Task: estimate the PET-OMAD-S (machine-learned potential) result for LiPt$_2$ [Fd$\bar{3}$m, no. 227].
Answer: longitudinal speed of sound in a polycrystal 4.457 km/s, transverse speed of sound in a polycrystal 2.468 km/s and elastic Debye temperature 321.5 K

Task: estimate the PET-OMAD-S (machine-learned potential) result for half-Heusler lithium zinc nitride.
Answer: longitudinal speed of sound in a polycrystal 7.006 km/s, transverse speed of sound in a polycrystal 4.286 km/s and elastic Debye temperature 664.4 K

Q: What does GGA-PBEsol give for ZrInN$_2$ [P4/mmm, no. 123]?
A: The longitudinal speed of sound in a polycrystal is 6.289 km/s, the transverse speed of sound in a polycrystal is 3.232 km/s and the elastic Debye temperature is 465.1 K.

Task: estimate the GGA-PBEsol result for AlInN$_2$ [Cm, no. 8].
Answer: longitudinal speed of sound in a polycrystal 6.994 km/s, transverse speed of sound in a polycrystal 3.778 km/s and elastic Debye temperature 536.6 K

Q: What does PET-OMAD-S (machine-learned potential) give for rock-salt PbTe [Fm-3m]?
A: The longitudinal speed of sound in a polycrystal is 2.816 km/s, the transverse speed of sound in a polycrystal is 1.543 km/s and the elastic Debye temperature is 159.1 K.
When it is measured, the longitudinal speed of sound is 2900 m/s (NaCl type), the transverse speed of sound is 1610 m/s (300 K, ultrasonic pulse-echo) and the Debye temperature is 125 K (cubic, single crystal).

Q: What does PET-OMat-S (machine-learned potential) give for Ca$_3$GeP [Pm$\bar{3}$m, no. 221]?
A: The longitudinal speed of sound in a polycrystal is 5.277 km/s, the transverse speed of sound in a polycrystal is 3.069 km/s and the elastic Debye temperature is 321.5 K.

Q: What does r²SCAN give for MoAl$_3$ [Pm$\bar{3}$m, no. 221] (remark: doubtful: the cell is unstable against strain in DFT)?
A: The longitudinal speed of sound in a polycrystal is 6.785 km/s, the transverse speed of sound in a polycrystal is 3.718 km/s and the elastic Debye temperature is 499.3 K.

Task: estimate the GGA-PBEsol result for wurtzite zinc(II) sulfide [P6$_3$mc, no. 186] (under biaxial strain of -3% in the (0001) plane).
Answer: longitudinal speed of sound in a polycrystal 5.606 km/s, transverse speed of sound in a polycrystal 2.775 km/s and elastic Debye temperature 351.2 K
Experiment gives unstrained ZnS (cubic, F-43m) a Debye temperature of 315 K (300 K). Experiment gives unstrained ZnS (sphalerite, F-43m) a transverse speed of sound of 2.56 km/s (mean value for mineral). Experiment gives unstrained ZnS (β, F-43m) a longitudinal speed of sound of 5.51 km/s.

Task: estimate the GGA-PBEsol result for w-boron nitride [P6$_3$mc, no. 186] ([1$\bar{1}$00], [0001] shear strain component = +4.5%).
Answer: longitudinal speed of sound in a polycrystal 16.06 km/s, transverse speed of sound in a polycrystal 10.54 km/s and elastic Debye temperature 1904 K
When unstrained BN (w-BN (wurtzite), P63mc) is measured, the Debye temperature is 1460 K. When unstrained BN (wurtzite, P63mc) is measured, the longitudinal speed of sound is 16000 m/s (orientational average, inelastic X-ray scattering) and the transverse speed of sound is 11450 m/s (orientational average, inelastic X-ray scattering).

Q: What does GGA-PBEsol give for L10 AgPd [P4/mmm, no. 123]?
A: The longitudinal speed of sound in a polycrystal is 4.429 km/s, the transverse speed of sound in a polycrystal is 2.106 km/s and the elastic Debye temperature is 282.8 K.

Task: estimate the PET-OMAD-S (machine-learned potential) result for rock-salt TiC [Fm-3m] (at 6 GPa).
Answer: longitudinal speed of sound in a polycrystal 9.821 km/s, transverse speed of sound in a polycrystal 5.471 km/s and elastic Debye temperature 850.6 K
As measured, TiC (Fm-3m) at ambient pressure has a longitudinal speed of sound of 10.12 km/s (ceramic, ultrasonic pulse-echo), a transverse speed of sound of 6.1 km/s (ceramic, 96% dense, pulse-echo ultrasonic) and a Debye temperature of 841 K.

Q: What does GGA-PBEsol give for zinc-blende BP [F-43m] (-2% uniaxial strain along [111])?
A: The longitudinal speed of sound in a polycrystal is 11.48 km/s, the transverse speed of sound in a polycrystal is 7.401 km/s and the elastic Debye temperature is 1077 K.
Experimentally, unstrained BP (F-43m) has a Debye temperature of 985 K.